Zn6TiO8 (space group Fm-3m, No. 225) | DFT (PBEsol) | bulk modulus: 160 GPa
Sc4LaBi3O12 (space group P1, No. 1) | DFT (PBEsol) | bulk modulus: 112 GPa
Cu2Al2Se3Te (space group C2, No. 5) | PET-MAD-S 1.6 (machine-learned potential) | bulk modulus: 62 GPa
YCu2Pb (space group Fm-3m) | DFT (PBEsol) | bulk modulus: 84 GPa
Hf4ZrTiSn2 (space group I4/mmm, No. 139) | DFT (PBEsol) | bulk modulus: 118 GPa
Sc2Ti2SiGe (space group Imma, No. 74) | HSE06 hybrid DFT | bulk modulus: 110 GPa
Ba3Se2Te (space group P-3m1, No. 164) | PET-OMAD-S (machine-learned potential) | bulk modulus: 35 GPa
Sr6SeSTe4 (space group C2/m, No. 12) | MACE-MPA-0 (machine-learned potential) | bulk modulus: 35 GPa
IrPTe (space group P213, No. 198) | HSE06 hybrid DFT | bulk modulus: 178 GPa
Mg6Cu2Pd (space group P-3m1) | MACE-MPA-0 (machine-learned potential) | bulk modulus: 55 GPa
Mo2PtNi (space group Cmmm, No. 65) | MACE-MPA-0 (machine-learned potential) | bulk modulus: 267 GPa
Ti2NbSn (space group Fm-3m, No. 225) | DFT (PBEsol) | bulk modulus: 145 GPa
SrMgAg2 (space group R-3m) | HSE06 hybrid DFT | bulk modulus: 33 GPa
Al5As4Sb (space group I-4) | DFT (PBEsol) | bulk modulus: 68 GPa
Hf2CuPdAl2 (space group C2/m) | SevenNet-0 (machine-learned potential) | bulk modulus: 135 GPa
HfTaN (space group P3m1, No. 156) | PET-OMat-S (machine-learned potential) | bulk modulus: 211 GPa